Simulation summary

trigonal YLaO3 [P3m1] / r²SCAN / computed band gap: 4.5 eV